First-principles data

At the RPBE level, Pd at the Σ13 (510)[001] symmetric tilt grain boundary in fcc Cu (one solute atom per 0.98 nm²) (remark: the same calculation in r2SCAN missed its lab check) shows a segregation energy from a substitutional site in bulk Cu (negative if bound) (most stable site) of -0.36 eV.